GdCa<sub>2</sub>O<sub>3</sub> (P-3m1, trigonal) | Boltzmann equation in r2SCAN+rVV10 | average frequency-normalised phonon broadening at 300 K from r2SCAN including dispersion interactions 1.1 %